Pb4AsSbBr2 in P2/m was studied in PET-OMat-S (machine-learned potential), where its E_form equals -0.4 eV atom⁻¹.
tetragonal ZnCdMg₂O₄ in #115 was studied in PBEsol, where its E_form equals -2.0 eV atom⁻¹.
Within r2SCAN, hexagonal Rh₃Sb in #194 is found to have an E_form of -0.2 eV atom⁻¹.
Within SevenNet-l3i5 (machine-learned potential), rhombohedral Mo₄WNb₂ in #160 is found to have an E_form of -0.1 eV atom⁻¹.
tetragonal Ga₄LaSr in #119 was studied in r2SCAN, where its E_form equals -0.7 eV atom⁻¹.
Within PBEsol, hexagonal Ta₆As₅P in #189 is found to have an E_form of -0.7 eV atom⁻¹.
orthorhombic Cu₂RuW in #40 was studied in vdW-DF-cx (remark: doubtful: it includes the strain energy of another functional's geometry), where its E_form equals 0.2 eV atom⁻¹.
Pt3In4 in Cmmm was studied in TPSS (remark: doubtful: it includes the strain energy of another functional's geometry), where its E_form equals -0.4 eV atom⁻¹.